DFT results

When an O atom (neighbours Ga at 1.83 Å (which has 4 O), Zn at 2.00 Å (4 O), In at 2.06 Å (5 O)) in low-density amorphous InGaZnO4 (4.75 g/cm³) (melt-quench model no. 7, without defects) is calculated with r²SCAN ΔSCF (remark: not checked against measurements; a learned potential made the glass), the core-level O 1s binding-energy shift (relative to its element's mean in the defect-free film) is 0.14 eV.